Compound; Symmetry; Case; Functional; Result; expt.
tetragonal calcium iron arsenide; I4/mmm, tetragonal; -; DFT-r2SCAN; "maximum local magnetic moment 2.80 μB; magnetic polarization J 0.00 T; unsigned degree of spin polarisation at EF 0.0 %; energy of the lowest non-ferromagnetic order relative to the ferromagnetic state -140 meV per magnetic atom"; ordered moment = 0.8 μB (for Fe)
NbSiS4; C2/m; -; DFT-r2SCAN; cell volume per atom 20 Å³/atom; -
monoclinic PbBrCl3; P21/m, monoclinic; -; r2SCAN+rVV10; static dielectric constant ε0 35; -
wolframite-type magnesium wolframate; P2/c, monoclinic; -; DFT-r2SCAN; "crystal density 6.89 g/cc; cohesive energy of the solid 6.16 eV/atom"; density = 6.89 g/cm³
tetragonal Na2SrPdBi4; P4/nmm, tetragonal; -; r2SCAN+rVV10; total magnetic moment per atom 0.0 Bohr magnetons per atom; -
Li6TlGe; P4/mmm; -; isotropic Eliashberg theory in r2SCAN; Tc obtained from the isotropic Eliashberg equations with the r²SCAN functional 2.5 K; -
cubic platinum dibismuthide; Fm-3m, cubic; -; DFT-PBEsol; total magnetic moment per atom 0.0 Bohr magnetons per atom; -
triclinic In3Sn4P3S4; P1, triclinic; -; r2SCAN+rVV10; total magnetic moment per atom 0.0 Bohr magnetons per atom; -
rhombohedral Li2BaCu2Si2; R-3m, rhombohedral; wavelength: 633, thickness: 10; DFT-r2SCAN; "colour coordinate a* 3; CIE b* 36; chroma 36; planar-surface αs 42 %; light transmittance τv of a layer of thickness 10 nm under daylight illumination 63 %; bandwidth of hyperbolic dispersion 0.15 eV"; -
monoclinic CsScTe3; P21/c, monoclinic; -; DFT-HSE06; calculated band gap 1.7 eV; -
cubic MnGa4; Im-3m, cubic; -; DFT-r2SCAN; total magnetic moment per atom 0.0 Bohr magnetons per atom; -
trigonal Y2GaI2; P-3m1, trigonal; -; optB86b-vdW; E_form -1.1 eV/atom; -
KSH; R3m; -; r2SCAN+rVV10; E_form -0.9 eV/atom; KSH (R-3m): formation enthalpy = -264.3 kJ/mol (298.15 K)
tetragonal YBiTe; P4/nmm, tetragonal; -; r2SCAN+rVV10; "bandwidth of hyperbolic dispersion 1.39 eV; chroma 9; CIELAB lightness 65; colour coordinate a* 2; CIE b* -9; lowest of the three principal plasma energies 0.90 eV"; -
cubic KTl2; Fd-3m, cubic; -; DFT-r2SCAN; cell volume per atom 34 Å³/atom; -
cubic Li2MgIr; P-43m, cubic; -; DFT-r2SCAN; "planar-surface αs 34 %; plasmonic quality factor −ε1/ε2 at 633 nm 0.66; reflectance R at λ = 633 nm 68 %; light transmittance τv of a layer of thickness 10 nm under daylight illumination 27 %; reflectivity difference ΔR between polarisations at λ = 633 nm 0 points; ratio of the second-largest to the largest principal plasma energy 1"; -
tetragonal BeSiSb2; P-4m2, tetragonal; -; DFT-HSE06; "calculated minimum vertical gap between the valence and conduction bands 0.89 eV; calculated band gap with SOC 0.18 eV"; -
BaCN2; P63/mmc; -; DFT-PBEsol; total magnetic moment per atom 0.0 Bohr magnetons per atom; -
monoclinic PbTaBrF6; Cm, monoclinic; -; DFT-r2SCAN; "crystal density 5.67 g/cc; E_hull (compound itself excluded from the hull) 15 meV/atom; cohesive energy of the solid 4.87 eV/atom"; -
HP3-silicon(IV) sulfide; -; start: r²SCAN; GW (G0W0@r2SCAN); calculated band gap 4.7 eV; -
C15 CaRh2; -; -; phonons alone in r2SCAN, at 300 K; electron MFP at room temperature from r²SCAN 2.1 nm; -
triclinic calcium carbonate; P-1, triclinic; -; DFT-r2SCAN; total magnetic moment per atom 0.0 Bohr magnetons per atom; -
rhombohedral Pd3Sn2Se2; R-3m, rhombohedral; -; DFT-PBEsol; "crystal density 8.64 g/cc; total density of states (TDOS) at EF 0.64 per eV per atom"; -
hexagonal molybdic oxide; P63, hexagonal; -; DFT-r2SCAN; total magnetic moment per atom 0.0 Bohr magnetons per atom; -